First-principles data

DFT (PBEsol) run on trigonal Al₃Ga₃As₅Sb (P3m1), Se_As center (site 3 of 5), 1 out of 15 (remark: doubtful) finished: net spin moment of the cell = 0.000 μB, largest spin moment on one atom = 0.000 μB
r2SCAN meta-GGA run on trigonal NbTaN (P31m) finished: lattice constant a = 5.299 Å, lattice constant c = 4.958 Å
DFT (PBEsol) run on trigonal MgCaTe₂ (P3m1), V_Ca⁰ center, 36-atom simulation cell, +1.2% equibiaxial strain parallel to (0001) finished: mean outward shift of the defect site's first shell of neighbours = -0.435 Å, largest shift of a host atom = 0.999 Å
DFT (PBE) run on hexagonal SnPt₂Li (P6₃/mmc) finished: lattice constant a = 4.506 Å, lattice constant c = 8.218 Å, density = 11.85 g/cm³, mean distance to the nearest neighbour = 2.706 Å, shortest distance between two atoms = 2.692 Å
SevenNet-l3i5 (machine-learned potential) run on rhombohedral Cd₂La₃Ca₃ (R3̄m) finished: elastic constant C44 = 8.95 GPa, highest zone-centre vibration of the computed cell = 182.5 cm⁻¹, Poisson's ratio (Hill average) = 0.297, longitudinal speed of sound in a polycrystal = 2.858 km/s, transverse speed of sound in a polycrystal = 1.535 km/s, elastic Debye temperature = 158.6 K
r2SCAN+rVV10 run on orthorhombic MoSnS₄ (Pmmn), nanosheet, 2 layers thick finished: density of states within about 0.2 eV of the Fermi level = 0.320 states/eV per atom
r2SCAN meta-GGA run on tetragonal HgZnNa₂As₂ (P4̄m2) finished: energy of mixing from NaZnAs and NaHgAs in the P4/nmm structure = 33.65 meV/atom
DFT (PBEsol) run on cubic AgLiTe (110) (F4̄3m), 11.5 Å slab finished: computed smallest direct gap = 1.094 eV
DFT (PBE) run on tetragonal barium calcium tungstate (I4/m), Fᵢ⁰ center, 30-atom host supercell finished: net spin moment of the cell = 1 μB, largest spin moment on one atom = 0.489 μB
PET-OMAD-S (machine-learned potential) run on HfZr2N3 (P-3m1) (remark: without LO-TO splitting) finished: highest zone-center phonon = 551 cm-1
DFT (PBE) run on tetragonal Pb₄AuRh (100) (I422), 13.9 Å slab finished: work function = 3.71 eV
PET-OMat-S (machine-learned potential) run on monoclinic WCrTi₄N₆ (C2/m) finished: shear modulus (Hill average) = 115.0 GPa, Young's modulus (Hill average) = 300.5 GPa, highest zone-centre vibration of the computed cell = 584.7 cm⁻¹, Poisson's ratio (Hill average) = 0.306, longitudinal speed of sound in a polycrystal = 7.463 km/s, transverse speed of sound in a polycrystal = 3.943 km/s
revPBE run on sudburyite (palladium antimonide), (112̄0)-oriented surface, 4.1 Å slab finished: work function = 4.04 eV
DFT (PBE) run on Fe3Co (Cmmm) finished: volume = 11.6 Å³/atom
HSEsol run on monoclinic GaInSc₂O₆ (Cm), N_O center (next to 1 Ga), 1 out of 18 finished: computed gap between filled and empty levels = 2.584 eV, net spin moment of the cell = 1 μB, largest spin moment on one atom = 0.616 μB
PBE0 run on trigonal ordered CdS₀.₅Se₀.₅ (P3m1) finished: computed widest gap near the Fermi level = 2.451 eV, computed gap between filled and empty levels = 2.451 eV
DFT (PBE) run on monoclinic LiSbSe₂ (010) (P2₁/m), 14.4 Å slab (remark: doubtful) finished: surface energy = 0.08 J/m2
SCAN run on PbTaSi2C2Ge2 (P2) (remark: doubtful: it includes the strain energy of another functional's geometry) finished: energy of mixing from PbSi3C2Ge2 and PbTa3C2Ge2 in the Cmm2 structure = 17.30 meV/atom
DFT-LDA run on monoclinic Sn₃S₂Se₄ (C2/m), nanosheet, 1-layer finished: electron affinity = 5.38 eV
MACE-MPA-0 (machine-learned potential) run on tetragonal gallium arsenide (I4̄m2), Te_As center, 1-in-16 doping, with -3% equibiaxial strain parallel to (001) finished: substitution energy = 0.40 eV
r2SCAN meta-GGA run on calcium bromide, nanosheet finished: ionization potential = 8.00 eV
DFT (PBE) run on trigonal tantalum disilicide (P3₂12) finished: density of states within about 0.4 eV of the Fermi level = 0.299 states/eV per atom
DFT (PBEsol) run on rock-salt HfN (Fm-3m), neutral N vacancy, 32-atom cell finished: mean outward shift of the defect site's first shell of neighbours = 0.003 Å, largest shift of a host atom = 0.023 Å
HSEsol run on Pt₄Se₃S₃Te₂, nanosheet (remark: doubtful: it includes the strain energy of another functional's geometry) finished: energy of mixing from Pt2Se3Te and Pt2S3Te as such sheets = 1.634 meV/atom